DFT results

DFT-PBEsol gives neutral C in an interstitial position (C<sub>i</sub>) in ScZr<sub>4</sub>Se<sub>8</sub> (space group R-3m, No. 166) (relative to the pure elements, supercell of 26 atoms) a formation energy E<sub>f</sub> of 2.45 eV.

r2SCAN+D3(BJ) predicts that a neutral Ge-on-Zr antisite (Ge<sub>Zr</sub>) in Zr<sub>2</sub>TaGe<sub>2</sub> (space group P4/mbm, No. 127) (relative to the pure elements, supercell of 40 atoms) has a formation energy E<sub>f</sub> of 4.19 eV.

DFT-r2SCAN gives a neutral Ag vacancy in Cs3RbAg2Bi2 (space group Pm) (32-atom cell, from the pure elements) a formation energy E<sub>f</sub> of 0.82 eV.

DFT-PBEsol gives a neutral In-site vacancy (V<sub>In</sub>) (site 2 of 2) in Ag<sub>15</sub>In<sub>4</sub>Bi (space group P4/mmm, No. 123) (relative to the pure elements, supercell of 40 atoms) a formation energy E<sub>f</sub> of 1.09 eV.

optPBE-vdW gives a neutral Ni-on-Pd antisite (Ni<sub>Pd</sub>) in VPdNi<sub>6</sub> (space group P4/mmm, No. 123) (relative to the pure elements, supercell of 32 atoms) (remark: doubtful: it includes the strain energy of another functional's geometry) a formation energy E<sub>f</sub> of -0.25 eV.

MACE-MPA-0 (machine-learned potential) predicts that a neutral Se-site vacancy (V<sub>Se</sub>) in Sc<sub>3</sub>Bi<sub>2</sub>Se (space group C2/m, No. 12) (relative to the pure elements, supercell of 36 atoms) has a formation energy E<sub>f</sub> of 4.28 eV.

PET-OMat-S (machine-learned potential) gives a neutral P-site vacancy (V<sub>P</sub>) (next to 4 Ga) in In<sub>2</sub>Ga<sub>3</sub>P<sub>5</sub> (space group I-4m2, No. 119) (relative to the pure elements, supercell of 30 atoms) a formation energy E<sub>f</sub> of 3.18 eV.

DFT (LDA) predicts that a neutral Zn-site vacancy (V<sub>Zn</sub>) in Rb<sub>2</sub>Zn<sub>2</sub>OS<sub>2</sub> (space group C2/m, No. 12) (relative to the pure elements, supercell of 28 atoms) (remark: doubtful: it includes the strain energy of another functional's geometry) has a formation energy E<sub>f</sub> of 4.42 eV.

DFT-HSE06 predicts that a neutral He interstitial in Na3MoO3F3 (space group R3) (30-atom cell, from the pure elements) has a formation energy E<sub>f</sub> of 0.42 eV.

DFT-r2SCAN predicts that a neutral N-site vacancy (V<sub>N</sub>) in ScTiSnN (space group P6<sub>3</sub>mc, No. 186) (relative to the pure elements, supercell of 32 atoms) has a formation energy E<sub>f</sub> of 4.73 eV.

mBEEF gives a neutral Sb vacancy (next to 2 Al and 4 Ga) in GaAlAsSb (space group Pmm2) (24-atom cell, from the pure elements) (remark: doubtful: it includes the strain energy of another functional's geometry) a formation energy E<sub>f</sub> of 1.38 eV.

DFT-r2SCAN predicts that a neutral Hf-on-Au antisite (Hf<sub>Au</sub>) in HfPd<sub>2</sub>Au (space group P4/mmm, No. 123) (relative to the pure elements, supercell of 32 atoms) has a formation energy E<sub>f</sub> of 0.69 eV.

DFT-HSE06 gives a neutral Si-on-Cu antisite (Si<sub>Cu</sub>) in Cu<sub>2</sub>HgSiS<sub>2</sub>Se<sub>2</sub> (space group C2, No. 5) (relative to the pure elements, supercell of 32 atoms) (remark: doubtful: it includes the strain energy of another functional's geometry) a formation energy E<sub>f</sub> of 3.34 eV.

DFT-PBEsol predicts that a neutral Sn vacancy in HfIrRhSn (space group I-4m2) (32-atom cell, from the pure elements) has a formation energy E<sub>f</sub> of 1.84 eV.

vdW-DF2 predicts that a neutral Ba-site vacancy (V<sub>Ba</sub>) (site 1 of 2) in Ba<sub>3</sub>Ti<sub>2</sub>MnO<sub>9</sub> (space group P-3m1, No. 164) (relative to the pure elements, supercell of 45 atoms) (remark: doubtful: it includes the strain energy of another functional's geometry) has a formation energy E<sub>f</sub> of 8.09 eV.

LAK gives a neutral As-on-Zr antisite (As<sub>Zr</sub>) in half-Heusler ZrIrAs (relative to the pure elements, supercell of 48 atoms) (remark: doubtful: it includes the strain energy of another functional's geometry) a formation energy E<sub>f</sub> of 2.93 eV.

DFT-r2SCAN predicts that a neutral O-site vacancy (V<sub>O</sub>) (site 4 of 4) in PdCuP<sub>2</sub>O<sub>7</sub> (space group C2, No. 5) (relative to the pure elements, supercell of 33 atoms) (remark: not the ground state; doubtful: it includes the strain energy of another functional's geometry) has a formation energy E<sub>f</sub> of 3.38 eV.

DFT-HSE06 gives a neutral As-on-Ca antisite (As<sub>Ca</sub>) (10-fold site) in Ca<sub>2</sub>Zn<sub>2</sub>As<sub>3</sub> (space group P-1, No. 2) (relative to the pure elements, supercell of 28 atoms) (remark: doubtful: it includes the strain energy of another functional's geometry) a formation energy E<sub>f</sub> of 4.36 eV.

DFT-HSE06 gives a neutral Se-on-Zr antisite (Se<sub>Zr</sub>) in Zr<sub>3</sub>TiIn<sub>3</sub>Se<sub>8</sub> (space group R-3m, No. 166) (relative to the pure elements, supercell of 30 atoms) (remark: doubtful: it includes the strain energy of another functional's geometry) a formation energy E<sub>f</sub> of 3.42 eV.

WC gives a neutral As-on-In antisite (next to 2 As and 2 P) in InAlPAs (space group Pmm2) (32-atom cell, from the pure elements) (remark: doubtful: it includes the strain energy of another functional's geometry) a formation energy E<sub>f</sub> of 1.72 eV.

DFT-PBEsol predicts that a neutral Pt vacancy (site 3 of 3) in VPt5Ni6 (space group Immm) (36-atom cell, from the pure elements) has a formation energy E<sub>f</sub> of 2.22 eV.

DFT-HSE06 predicts that a neutral Ba-site vacancy (V<sub>Ba</sub>) (14-fold site) in Ba<sub>4</sub>SrGaAl<sub>5</sub> (space group P-6m2, No. 187) (relative to the pure elements, supercell of 33 atoms) (remark: doubtful: it includes the strain energy of another functional's geometry) has a formation energy E<sub>f</sub> of 1.55 eV.

DFT-HSE06 gives a neutral As-site vacancy (V<sub>As</sub>) in TiRh<sub>5</sub>As (space group P4/mmm, No. 123) (relative to the pure elements, supercell of 28 atoms) (remark: doubtful: it includes the strain energy of another functional's geometry) a formation energy E<sub>f</sub> of 4.97 eV.

DFT-PBEsol predicts that neutral O in an interstitial position (O<sub>i</sub>) in VMo<sub>5</sub>Ge<sub>2</sub> (space group P-4m2, No. 115) (relative to the pure elements, supercell of 32 atoms) has a formation energy E<sub>f</sub> of 0.80 eV.

DFT-PBEsol gives a neutral Sb-site vacancy (v<sub>Sb</sub>) in Hf<sub>6</sub>VSb<sub>2</sub> (space group P31m, No. 157) (relative to the pure elements, supercell of 27 atoms) a formation energy E<sub>f</sub> of 3.80 eV.

PET-OMat-S+D3(BJ) (machine-learned potential) predicts that a neutral Ca self-interstitial (Ca<sub>i</sub>) in CaI<sub>2</sub> (space group R-3m, No. 166) (36-atom host supercell, I-rich regime) has a formation energy E<sub>f</sub> of 6.65 eV.

DFT-PBEsol gives neutral Li in an interstitial position (Li<sub>i</sub>) in V<sub>5</sub>O<sub>12</sub> (space group P1, No. 1) (34-atom host supercell, O-rich regime) a formation energy E<sub>f</sub> of -3.23 eV.

r2SCAN+SOC predicts that a neutral Au-on-In antisite (Au<sub>In</sub>) in AuAgIn<sub>4</sub> (space group P4/mmm, No. 123) (relative to the pure elements, supercell of 24 atoms) (remark: doubtful: it includes the strain energy of another functional's geometry) has a formation energy E<sub>f</sub> of 0.42 eV.

DFT-r2SCAN gives a neutral Zr interstitial in Zr2Br5Cl (space group Amm2) (32-atom cell, from the pure elements) (remark: doubtful: it includes the strain energy of another functional's geometry) a formation energy E<sub>f</sub> of 2.05 eV.

PET-OMat-S (machine-learned potential) predicts that a neutral V vacancy in VCo6Ge (space group P4/mmm) (32-atom cell, from the pure elements) has a formation energy E<sub>f</sub> of 2.77 eV.

DFT-r2SCAN gives a neutral Si-on-Mo antisite (Si<sub>Mo</sub>) in WMoGe<sub>2</sub>Si<sub>2</sub> (space group P4/mmm, No. 123) (relative to the pure elements, supercell of 24 atoms) a formation energy E<sub>f</sub> of 5.19 eV.

PET-OMat-S (machine-learned potential) predicts that a neutral Au-on-Mg antisite (Au<sub>Mg</sub>) in Mg<sub>2</sub>Au<sub>3</sub>Ag<sub>4</sub> (space group C2/m, No. 12) (relative to the pure elements, supercell of 36 atoms) has a formation energy E<sub>f</sub> of 0.95 eV.